Calculated properties

defect complex V_O + 2 H near the heterointerface of an amorphous Al2O3 film on amorphous InGaZnO4, 0.4 Å into the amorphous Al2O3 from interface 2 by DFT (r2SCAN) (remark: one site in one model; one charge is only metastable; the passivant doesn't stay bonded at the defect; includes a wider rearrangement of the stack; an unsure charge correction; the same calculation in HSE06 missed its lab check) -> thermodynamic transition level ε(+4/+2) relative to the valence band maximum of amorphous InGaZnO4 1.92 eV
H added to a Ga vacancy near the interface of amorphous SiO2 on amorphous InGaZnO4, 2.6 Å into the amorphous InGaZnO4 from interface 1 by hybrid DFT (HSE06) (remark: one site in one model; this method missed its lab check) -> thermodynamic transition level ε(+1/0) relative to the valence band maximum of amorphous InGaZnO4 1.38 eV
interstitial H atom in the vicinity of the a-HfO2/a-InGaZnO4 interface, 0.5 Å into the amorphous HfO2 from interface 1, bonded to 1 O at charge +1, bonded to 1 In + 1 Zn at charge -1 by hybrid DFT (HSE06) (remark: one site in one model; one charge is only metastable; this method missed its lab check) -> thermodynamic transition level ε(+1/-1) relative to the valence band maximum of amorphous InGaZnO4 3.86 eV, E_c − E(+1/-1), amorphous InGaZnO4 -1.24 eV, thermodynamic transition level ε(+1/-1) relative to the valence band maximum of amorphous HfO2 3.58 eV, E_c − E(+1/-1), amorphous HfO2 1.97 eV